Calculated properties

r2SCAN meta-GGA gives the Σ35 (513)[11-2] symmetric tilt grain boundary in bcc W a shortest W-W distance of 2.42 Å.